First-principles data

tetragonal LaNaO<sub>6</sub>Zr<sub>2</sub> [P4/mmm], pressurized to 8 GPa; DFT-r2SCAN; CBM effective mass 0.61 m_e
rhombohedral O<sub>3</sub>Sc<sub>2</sub> [R-3c]; DFT-PBEsol; CBM effective mass 1.64 m_e
monoclinic Ge<sub>5</sub>Si<sub>9</sub> [Cm], shear strain of +3.6% between the [001] and [010] directions; GFN1-xTB (tight binding) (remark: doubtful: the gap is so narrow that the bands may be inverted); CBM effective mass 0.33 m_e
rhombohedral HgMgS<sub>5</sub>Zn<sub>3</sub> [R3m]; DFT (LDA); CBM effective mass 0.15 m_e
trigonal AlAs<sub>3</sub>Ga<sub>2</sub> [P3m1], -2.25% equibiaxial strain in (0001); DFT-PBEsol; CBM effective mass 0.06 m_e
monoclinic Ge<sub>2</sub>HfO<sub>8</sub>Zr [Pm]; PBEsol+U; CBM effective mass 0.36 m_e
monoclinic Al<sub>8</sub>As<sub>3</sub>P<sub>5</sub> [Pm]; DFT (LDA) (remark: doubtful); CBM effective mass 0.32 m_e
rock-salt IRb; DFT-r2SCAN; CBM effective mass 0.35 m_e; vs observed: electron mass 0.72 m_e (polaron mass, cyclotron resonance)
orthorhombic AlO<sub>3</sub>Y [Imma]; GLLB-SC; CBM effective mass 0.81 m_e
NaNO2 [Imm2], +1% uniaxial strain along [010]; SCAN; CBM effective mass 3.03 m_e
TiSnSi2O8 [C2], on the lattice of SnSi2GeO8; DFT-r2SCAN; CBM effective mass 0.83 m_e
Ga5P2As3 [Cm], +4.5% uniaxial strain along [100]; DFT-PBEsol; CBM effective mass 0.04 m_e
rhombohedral Al<sub>3</sub>BiO<sub>6</sub> [R3]; DFT-r2SCAN; CBM effective mass 0.63 m_e
trigonal AlN<sub>3</sub>ScY [P3m1]; DFT-PBEsol (remark: doubtful: the gap is so narrow that the bands may be inverted); CBM effective mass 0.27 m_e
trigonal Cd<sub>6</sub>S<sub>4</sub>SeTe [P3m1]; DFT-r2SCAN (remark: doubtful: the gap is so narrow that the bands may be inverted); CBM effective mass 0.11 m_e
MnO [R-3m], -2% uniaxial strain along [11-20]; DFT-PBEsol; CBM effective mass 0.33 m_e
trigonal C<sub>2</sub>SiTi [P3m1], P3m1 configuration, 38% heteroatomic pairs; DFT-r2SCAN; CBM effective mass 1.14 m_e
rhombohedral MgO<sub>2</sub>Zn [R-3m], +2% equibiaxial strain in (0001); revPBE+D3(BJ); CBM effective mass 0.28 m_e
rock-salt AgBr [Fm-3m], -1% equibiaxial strain in (111); DFT-PBEsol; CBM effective mass 0.18 m_e; vs observed: unstrained AgBr (Fm-3m): electron mass 0.29 m_e (weighted average over directions)
monoclinic GeO<sub>12</sub>Si<sub>2</sub>Sn<sub>3</sub> [P2], pressurized to 10 GPa; DFT-PBE; CBM effective mass 0.33 m_e
Hf2S3Se [P3m1], +3% biaxial strain in the (0001) plane, other dimensions held; PBE+D3(BJ); CBM effective mass 0.72 m_e
rhombohedral O<sub>3</sub>SrTi [R3m]; DFT-PBEsol (remark: doubtful); CBM effective mass 0.60 m_e; vs observed: O3SrTi (Pm-3m): electron mass 1.3 m_e (density-of-states, degenerate n-type, Schottky barrier tunnelling)
Y2Sc2InN5 [P1], P1 order with 63% unlike pairs; MS2; CBM effective mass 0.36 m_e
rhombohedral As<sub>4</sub>Ga<sub>5</sub>P [R3m], (0001) plane strained biaxially by +2%, remaining dimensions unchanged; r2SCAN+D3(BJ); CBM effective mass 0.03 m_e